SiH3(NiPr2) adsorbed on bare Ni(111), coverage 1.20 per nm², intact
functional: r2SCAN+rVV10
remark: at best metastable, as a reacted form is lower in r2SCAN+rVV10
closest bonding distance of adsorbate H to surface Ni: 1.90 Å
maximum change in C–H bond length upon adsorption: 0.054 Å
maximum change in C–N bond length upon adsorption: -0.024 Å
maximum change in Si–N bond length upon adsorption: 0.022 Å

H adatom on Al/Ni-terminated NiAl(110)
functional: rev-vdW-DF2
shortest interfacial H–Ni bond, adsorbate H to surface Ni: 1.69 Å
shortest interfacial H–Al bond, adsorbate H to surface Al: 2.01 Å